First-principles data

crystal & system & theory & remark & carbon–hydrogen bond length [Å] & bond length d(C-C) [Å] & carbon–gallium bond length [Å] & vertical position with respect to the top non-H surface atom prior to adsorption [Å] \\
\hline
am-SiO$_{2}$ with a surface OH concentration of 4.1 per nm² & C atom (in C2H5Ga; bonded to 2 H, C and Ga) of the adsorbed product of the step O-H* + O-GaEt2* → (O)2GaEt* + C2H6 (earlier: GaEt3 binds at O-H and loses Et as C2H6), surface concentration Γ = 0.69 nm⁻² & r2SCAN+rVV10 & one small patch, and a learned potential made the glass; the surface is metastable, as it has a lower form; the product may have lower forms & 1.09 & 1.53 & 1.93 & 0.5 \\